Calculated properties

amorphous Ga-Zn oxide (Ga:Zn = 1:1), O atom (bonded to 1 Ga and 3 Zn; to 4 Zn without the defect; 2.61 Å from the defect) at interstitial H (charge -1; as H on metal; nearest metals Zn at 1.7 Å, Zn at 1.9 Å, Zn at 2.3 Å, Zn at 2.8 Å and Zn at 3.0 Å)
functional: r²SCAN
remark: not checked against measurements; a learned potential made the glass; usually not the lowest form at this charge; includes a lasting rearrangement of the glass; without the cell's charged background, about 0.2 eV higher per unit of positive charge; with the core hole its sign may differ
initial-state O 1s binding-energy shift (relative to its element's mean in the defect-free film): -0.41 eV
initial-state O 1s binding-energy shift (relative to the same atom without the defect): -0.20 eV

low-density a-InGaZnO₄ model with ρ = 5.24 g·cm⁻³, O atom (bonded to 1 Ga and 2 Zn; 3.07 Å from the defect) at an O vacancy (charge 0; the missing O was bonded to 1 Ga and 3 Zn; nearest metals Ga at 1.6 Å, Zn at 1.7 Å, Zn at 2.5 Å, Zn at 2.6 Å and Zn at 3.7 Å)
functional: r²SCAN
remark: not checked against measurements; a learned potential made the glass; with the core hole its sign may differ
initial-state O 1s binding-energy shift (relative to its element's mean in the defect-free film): -0.40 eV
initial-state O 1s binding-energy shift (relative to the same atom without the defect): -0.08 eV

a-InGaZnO (In:Ga:Zn = 1:3:2), O atom (bonded to 2 Ga and 1 Zn; 2.86 Å from the defect) at interstitial H (charge -1; as a hydroxyl; nearest metals Ga at 2.3 Å, Zn at 2.5 Å, Ga at 2.8 Å, Zn at 2.8 Å and Ga at 2.9 Å)
functional: r²SCAN
remark: not checked against measurements; a learned potential made the glass; metals trap two of the electrons, and in HSE06 such forms are almost never as stable as charge +1; without the cell's charged background, about 0.2 eV higher per unit of positive charge; with the core hole its sign may differ
initial-state O 1s binding-energy shift (relative to its element's mean in the defect-free film): 0.14 eV
initial-state O 1s binding-energy shift (relative to the same atom without the defect): 0.30 eV

amorphous InZnO_x (In/Zn = 5/1), O atom (bonded to 3 In; 2.86 Å from the defect) at an O vacancy (charge 0; the missing O was bonded to 1 In and 2 Zn; nearest metals In at 1.7 Å, Zn at 1.7 Å, Zn at 2.6 Å, In at 3.5 Å and In at 3.6 Å)
functional: r²SCAN
remark: not checked against measurements; a learned potential made the glass; with the core hole its sign may differ
initial-state O 1s binding-energy shift (relative to its element's mean in the defect-free film): -0.28 eV
initial-state O 1s binding-energy shift (relative to the same atom without the defect): -0.16 eV

amorphous In₂O₃, O atom (bonded to 4 In; 3.48 Å from the defect) at an O vacancy holding one H (charge +1; as H on metal; the missing O was bonded to 4 In; nearest metals In at 2.0 Å, In at 2.1 Å, In at 2.4 Å, In at 2.4 Å and In at 3.7 Å)
functional: r²SCAN
remark: not checked against measurements; a learned potential made the glass; without the cell's charged background, about 0.2 eV higher per unit of positive charge; with the core hole its sign may differ
initial-state O 1s binding-energy shift (relative to its element's mean in the defect-free film): 0.23 eV
initial-state O 1s binding-energy shift (relative to the same atom without the defect): 0.11 eV

amorphous InZnO_x (In/Zn = 1/3), O atom (bonded to 2 In and 2 Zn; 3.86 Å from the defect) at an O vacancy holding two H (charge +2; as one H on metal and a hydroxyl; the missing O was bonded to 1 In and 3 Zn; nearest metals Zn at 2.0 Å, Zn at 2.3 Å, Zn at 2.4 Å, In at 2.4 Å and Zn at 3.2 Å)
functional: r²SCAN
remark: not checked against measurements; a learned potential made the glass; without the cell's charged background, about 0.2 eV higher per unit of positive charge; with the core hole its sign may differ
initial-state O 1s binding-energy shift (relative to its element's mean in the defect-free film): -0.11 eV
initial-state O 1s binding-energy shift (relative to the same atom without the defect): 0.11 eV

a-InGaZnO (In:Ga:Zn = 2:1:1), O atom (bonded to 1 In, 1 Ga and 1 Zn; 3.55 Å from the defect) at an O vacancy (charge +2; the missing O was bonded to 2 In and 2 Zn; nearest metals Zn at 2.2 Å, Zn at 2.4 Å, In at 2.5 Å, In at 2.7 Å and Ga at 2.9 Å)
functional: r²SCAN
remark: not checked against measurements; a learned potential made the glass; includes a lasting rearrangement of the glass; without the cell's charged background, about 0.2 eV higher per unit of positive charge; with the core hole its sign may differ
initial-state O 1s binding-energy shift (relative to its element's mean in the defect-free film): -0.02 eV
initial-state O 1s binding-energy shift (relative to the same atom without the defect): 0.02 eV

amorphous InGaO_x (In/Ga = 3/1), O atom (bonded to 2 In and 1 Ga; 3.48 Å from the defect) at interstitial H (charge +1; as a hydroxyl; nearest metals Ga at 2.4 Å, In at 2.5 Å, Ga at 2.5 Å, In at 2.5 Å and In at 2.6 Å)
functional: r²SCAN
remark: not checked against measurements; a learned potential made the glass; the structure isn't a minimum in HSE06; without the cell's charged background, about 0.2 eV higher per unit of positive charge; with the core hole its sign may differ
initial-state O 1s binding-energy shift (relative to its element's mean in the defect-free film): -0.02 eV
initial-state O 1s binding-energy shift (relative to the same atom without the defect): 0.11 eV

a-InGaZnO (In:Ga:Zn = 3:2:1), O atom (bonded to 3 In; to 4 In without the defect; 3.38 Å from the defect) at an O vacancy holding one H (charge -1; as H on metal; the missing O was bonded to 2 In and 2 Ga; nearest metals In at 2.0 Å, In at 2.3 Å, Ga at 2.3 Å, Ga at 2.3 Å and In at 2.9 Å)
functional: r²SCAN
remark: not checked against measurements; a learned potential made the glass; it may ionize in a larger cell; metals trap two of the electrons, and in HSE06 such forms are almost never as stable as charge +1; without the cell's charged background, about 0.2 eV higher per unit of positive charge; with the core hole its sign may differ
initial-state O 1s binding-energy shift (relative to its element's mean in the defect-free film): -0.32 eV
initial-state O 1s binding-energy shift (relative to the same atom without the defect): -0.18 eV

amorphous In-Zn oxide (In:Zn = 1:1), O atom (bonded to 3 In and 1 Zn; 2.56 Å from the defect) at an O vacancy (charge 0; the missing O was bonded to 4 In; nearest metals In at 1.7 Å, In at 2.2 Å, In at 2.3 Å, In at 2.6 Å and Zn at 3.1 Å)
functional: r²SCAN
remark: not checked against measurements; a learned potential made the glass; includes a lasting rearrangement of the glass; with the core hole its sign may differ
initial-state O 1s binding-energy shift (relative to its element's mean in the defect-free film): 0.30 eV
initial-state O 1s binding-energy shift (relative to the same atom without the defect): 0.19 eV

amorphous Ga₂O₃, O atom (bonded to 3 Ga; 3.11 Å from the defect) at interstitial H (charge +1; as a hydroxyl; nearest metals Ga at 2.4 Å, Ga at 2.5 Å, Ga at 2.6 Å, Ga at 2.6 Å and Ga at 2.7 Å)
functional: r²SCAN
remark: not checked against measurements; a learned potential made the glass; without the cell's charged background, about 0.2 eV higher per unit of positive charge; with the core hole its sign may differ
initial-state O 1s binding-energy shift (relative to its element's mean in the defect-free film): 0.11 eV
initial-state O 1s binding-energy shift (relative to the same atom without the defect): 0.13 eV

a-InGaZnO (In:Ga:Zn = 2:2:1), O atom (bonded to 1 In and 2 Ga; 2.45 Å from the defect) at interstitial H (charge -1; as H on metal; nearest metals In at 1.7 Å, Ga at 2.5 Å, Ga at 2.6 Å, Zn at 3.2 Å and Ga at 3.3 Å)
functional: r²SCAN
remark: not checked against measurements; a learned potential made the glass; usually not the lowest form at this charge; includes a lasting rearrangement of the glass; without the cell's charged background, about 0.2 eV higher per unit of positive charge; with the core hole its sign may differ
initial-state O 1s binding-energy shift (relative to its element's mean in the defect-free film): 0.17 eV
initial-state O 1s binding-energy shift (relative to the same atom without the defect): -0.02 eV

a-InGaZnO (In:Ga:Zn = 4:2:3), O atom (bonded to 2 In and 2 Zn; 2.76 Å from the defect) at an O vacancy holding one H (charge +1; as H on metal; the missing O was bonded to 2 In and 1 Ga; nearest metals Ga at 1.7 Å, In at 2.2 Å, In at 2.3 Å, Zn at 2.7 Å and Zn at 3.5 Å)
functional: r²SCAN
remark: not checked against measurements; a learned potential made the glass; without the cell's charged background, about 0.2 eV higher per unit of positive charge; with the core hole its sign may differ
initial-state O 1s binding-energy shift (relative to its element's mean in the defect-free film): 0.20 eV
initial-state O 1s binding-energy shift (relative to the same atom without the defect): 0.25 eV

a-InGaZnO (In:Ga:Zn = 1:2:1), O atom (bonded to 3 Ga; 3.82 Å from the defect) at interstitial H (charge -1; as H on metal; nearest metals Zn at 1.7 Å, Ga at 1.9 Å, Zn at 2.6 Å, Ga at 2.9 Å and In at 3.0 Å)
functional: r²SCAN
remark: not checked against measurements; a learned potential made the glass; usually not the lowest form at this charge; includes a lasting rearrangement of the glass; without the cell's charged background, about 0.2 eV higher per unit of positive charge; with the core hole its sign may differ
initial-state O 1s binding-energy shift (relative to its element's mean in the defect-free film): 0.65 eV
initial-state O 1s binding-energy shift (relative to the same atom without the defect): 0.11 eV

amorphous Ga-Zn oxide (Ga:Zn = 5:1), O atom (bonded to 3 Ga; 3.78 Å from the defect) at an O vacancy holding one H (charge +1; as H on metal; the missing O was bonded to 3 Ga; nearest metals Ga at 1.8 Å, Ga at 2.0 Å, Ga at 2.0 Å, Zn at 3.2 Å and Ga at 3.4 Å)
functional: r²SCAN
remark: not checked against measurements; a learned potential made the glass; includes a lasting rearrangement of the glass; without the cell's charged background, about 0.2 eV higher per unit of positive charge; with the core hole its sign may differ
initial-state O 1s binding-energy shift (relative to its element's mean in the defect-free film): -0.65 eV
initial-state O 1s binding-energy shift (relative to the same atom without the defect): -0.23 eV

a-InGaZnO (In:Ga:Zn = 4:1:1), O atom (bonded to 3 In; 2.26 Å from the defect) at an O vacancy (charge +2; the missing O was bonded to 3 In and 1 Zn; nearest metals In at 2.4 Å, In at 2.4 Å, In at 2.5 Å, Zn at 2.5 Å and Zn at 3.2 Å)
functional: r²SCAN
remark: not checked against measurements; a learned potential made the glass; without the cell's charged background, about 0.2 eV higher per unit of positive charge; with the core hole its sign may differ
initial-state O 1s binding-energy shift (relative to its element's mean in the defect-free film): 0.48 eV
initial-state O 1s binding-energy shift (relative to the same atom without the defect): 0.38 eV

amorphous In-Ga-Zn oxide (In:Ga:Zn = 5:1:3), O atom (bonded to 2 In and 1 Ga; 3.26 Å from the defect) at interstitial H (charge +1; as a hydroxyl; nearest metals Zn at 2.4 Å, In at 2.6 Å, Ga at 2.6 Å, In at 2.8 Å and In at 3.1 Å)
functional: r²SCAN
remark: not checked against measurements; a learned potential made the glass; without the cell's charged background, about 0.2 eV higher per unit of positive charge; with the core hole its sign may differ
initial-state O 1s binding-energy shift (relative to its element's mean in the defect-free film): -0.04 eV
initial-state O 1s binding-energy shift (relative to the same atom without the defect): 0.01 eV

a-InGaZnO (In:Ga:Zn = 2:1:2), O atom (bonded to 1 In, 1 Ga and 1 Zn; 3.50 Å from the defect) at an O vacancy holding two H (charge 0; as two H on metals; the missing O was bonded to 2 In and 2 Zn; nearest metals In at 2.2 Å, In at 2.2 Å, Zn at 2.6 Å, Zn at 3.1 Å and In at 3.7 Å)
functional: r²SCAN
remark: not checked against measurements; a learned potential made the glass; with the core hole its sign may differ
initial-state O 1s binding-energy shift (relative to its element's mean in the defect-free film): 0.06 eV
initial-state O 1s binding-energy shift (relative to the same atom without the defect): 0.25 eV

a-InGaZnO (In:Ga:Zn = 1:1:4), O atom (bonded to 4 Zn; 3.22 Å from the defect) at an O vacancy (charge 0; the missing O was bonded to 1 In, 1 Ga and 2 Zn; nearest metals Ga at 1.6 Å, Zn at 1.7 Å, In at 2.4 Å, Zn at 2.6 Å and Zn at 3.3 Å)
functional: r²SCAN
remark: not checked against measurements; a learned potential made the glass; with the core hole its sign may differ
initial-state O 1s binding-energy shift (relative to its element's mean in the defect-free film): -0.17 eV
initial-state O 1s binding-energy shift (relative to the same atom without the defect): 0.07 eV

amorphous Ga-Zn oxide (Ga:Zn = 1:5), O atom (bonded to 3 Zn; to 4 Zn without the defect; 3.31 Å from the defect) at interstitial H (charge -1; as a hydroxyl; nearest metals Zn at 2.4 Å, Zn at 2.4 Å, Zn at 2.6 Å, Zn at 2.6 Å and Zn at 2.7 Å)
functional: r²SCAN
remark: not checked against measurements; a learned potential made the glass; metals trap two of the electrons, and in HSE06 such forms are almost never as stable as charge +1; includes a lasting rearrangement of the glass; without the cell's charged background, about 0.2 eV higher per unit of positive charge; with the core hole its sign may differ
initial-state O 1s binding-energy shift (relative to its element's mean in the defect-free film): -0.69 eV
initial-state O 1s binding-energy shift (relative to the same atom without the defect): -1.09 eV

a-InGaZnO (In:Ga:Zn = 5:1:6), O atom (bonded to 1 In and 3 Zn; 3.10 Å from the defect) at an O vacancy holding two H (charge +2; as one H on metal and a hydroxyl; the missing O was bonded to 2 In and 1 Ga; nearest metals Ga at 1.7 Å, In at 2.1 Å, Zn at 3.2 Å, In at 3.3 Å and Zn at 3.4 Å)
functional: r²SCAN
remark: not checked against measurements; a learned potential made the glass; without the cell's charged background, about 0.2 eV higher per unit of positive charge; with the core hole its sign may differ
initial-state O 1s binding-energy shift (relative to its element's mean in the defect-free film): -0.20 eV
initial-state O 1s binding-energy shift (relative to the same atom without the defect): -0.03 eV

amorphous InGaO_x (In/Ga = 1/5), O atom (bonded to 1 In and 3 Ga; 3.99 Å from the defect) at an O vacancy holding one H (charge +1; as H on metal; the missing O was bonded to 3 Ga; nearest metals Ga at 1.8 Å, Ga at 1.8 Å, Ga at 2.2 Å, Ga at 3.5 Å and Ga at 3.9 Å)
functional: r²SCAN
remark: not checked against measurements; a learned potential made the glass; without the cell's charged background, about 0.2 eV higher per unit of positive charge; with the core hole its sign may differ
initial-state O 1s binding-energy shift (relative to its element's mean in the defect-free film): 0.25 eV
initial-state O 1s binding-energy shift (relative to the same atom without the defect): 0.06 eV

a-InGaZnO (In:Ga:Zn = 3:1:1), O atom (bonded to 2 In and 1 Zn; 3.41 Å from the defect) at interstitial H (charge -1; as a hydroxyl; nearest metals In at 2.7 Å, In at 2.7 Å, In at 2.9 Å, In at 3.0 Å and Ga at 3.0 Å)
functional: r²SCAN
remark: not checked against measurements; a learned potential made the glass; metals trap two of the electrons, and in HSE06 such forms are almost never as stable as charge +1; without the cell's charged background, about 0.2 eV higher per unit of positive charge; with the core hole its sign may differ
initial-state O 1s binding-energy shift (relative to its element's mean in the defect-free film): -0.54 eV
initial-state O 1s binding-energy shift (relative to the same atom without the defect): -0.41 eV

a-InGaZnO (In:Ga:Zn = 3:1:2), O atom (bonded to 4 In; 2.60 Å from the defect) at an O vacancy holding one H (charge -1; as H on metal; the missing O was bonded to 4 In; nearest metals In at 1.9 Å, In at 2.0 Å, In at 2.3 Å, In at 2.3 Å and Ga at 3.5 Å)
functional: r²SCAN
remark: not checked against measurements; a learned potential made the glass; metals trap two of the electrons, and in HSE06 such forms are almost never as stable as charge +1; without the cell's charged background, about 0.2 eV higher per unit of positive charge; with the core hole its sign may differ
initial-state O 1s binding-energy shift (relative to its element's mean in the defect-free film): 0.43 eV
initial-state O 1s binding-energy shift (relative to the same atom without the defect): -0.14 eV

a-InGaZnO (In:Ga:Zn = 2:3:1), O atom (bonded to 2 Ga and 1 Zn; 2.68 Å from the defect) at an O vacancy (charge +2; the missing O was bonded to 1 In and 2 Ga; nearest metals Ga at 2.2 Å, In at 2.3 Å, Ga at 2.4 Å, Ga at 3.4 Å and Zn at 3.5 Å)
functional: r²SCAN
remark: not checked against measurements; a learned potential made the glass; without the cell's charged background, about 0.2 eV higher per unit of positive charge; with the core hole its sign may differ
initial-state O 1s binding-energy shift (relative to its element's mean in the defect-free film): -0.21 eV
initial-state O 1s binding-energy shift (relative to the same atom without the defect): 0.36 eV

a-InGaZnO (In:Ga:Zn = 1:1:2), O atom (bonded to 1 In, 1 Ga and 2 Zn; 3.53 Å from the defect) at interstitial H (charge +1; as a hydroxyl; nearest metals Zn at 2.5 Å, Zn at 2.6 Å, In at 2.8 Å, Zn at 2.8 Å and Zn at 2.9 Å)
functional: r²SCAN
remark: not checked against measurements; a learned potential made the glass; without the cell's charged background, about 0.2 eV higher per unit of positive charge; with the core hole its sign may differ
initial-state O 1s binding-energy shift (relative to its element's mean in the defect-free film): 0.46 eV
initial-state O 1s binding-energy shift (relative to the same atom without the defect): 0.02 eV

amorphous InZnO_x (In/Zn = 1/2), O atom (bonded to 1 In and 3 Zn; 3.14 Å from the defect) at an O vacancy (charge +2; the missing O was bonded to 1 In and 3 Zn; nearest metals In at 2.3 Å, Zn at 2.4 Å, Zn at 2.5 Å, Zn at 2.7 Å and Zn at 3.3 Å)
functional: r²SCAN
remark: not checked against measurements; a learned potential made the glass; without the cell's charged background, about 0.2 eV higher per unit of positive charge; with the core hole its sign may differ
initial-state O 1s binding-energy shift (relative to its element's mean in the defect-free film): -0.02 eV
initial-state O 1s binding-energy shift (relative to the same atom without the defect): 0.14 eV

amorphous In-Ga oxide (In:Ga = 1:1), O atom (bonded to 1 In and 3 Ga; 3.56 Å from the defect) at interstitial H (charge +1; as a hydroxyl; nearest metals Ga at 2.4 Å, In at 2.7 Å, Ga at 3.0 Å, Ga at 3.0 Å and In at 3.1 Å)
functional: r²SCAN
remark: not checked against measurements; a learned potential made the glass; without the cell's charged background, about 0.2 eV higher per unit of positive charge; with the core hole its sign may differ
initial-state O 1s binding-energy shift (relative to its element's mean in the defect-free film): 0.15 eV
initial-state O 1s binding-energy shift (relative to the same atom without the defect): -0.13 eV

a-InGaZnO (In:Ga:Zn = 1:3:6), O atom (bonded to 2 In and 2 Zn; 3.68 Å from the defect) at an O vacancy holding one H (charge -1; as H on metal; the missing O was bonded to 1 In and 2 Zn; nearest metals Zn at 1.8 Å, In at 2.1 Å, Zn at 2.8 Å, Zn at 2.8 Å and Zn at 3.0 Å)
functional: r²SCAN
remark: not checked against measurements; a learned potential made the glass; it may ionize in a larger cell; metals trap two of the electrons, and in HSE06 such forms are almost never as stable as charge +1; without the cell's charged background, about 0.2 eV higher per unit of positive charge; with the core hole its sign may differ
initial-state O 1s binding-energy shift (relative to its element's mean in the defect-free film): -0.09 eV
initial-state O 1s binding-energy shift (relative to the same atom without the defect): -0.01 eV